First-principles data

We ran DFT (PBEsol) on InGa2N3 (#119) (+1% (001) biaxial strain) and found that its strain component in the direction normal to (001) is -1.164 %. When Cs6ZnSnS6 (#8) (+1.2% (100) biaxial strain) is calculated with DFT (PBEsol), the d_max from Sn to its first coordination shell is 2.421 Å and the strain component in the direction normal to (100) is -0.980 %. We ran PBE+D3 on antifluorite K2Se (Fm-3m) and found that its computed energy gap is 2.09 eV. We ran PBE+D3(BJ) on TiSSe (P3m1) and found that its C13 is 15.77 GPa, its C33 is 54.81 GPa and its C44 is 20.94 GPa.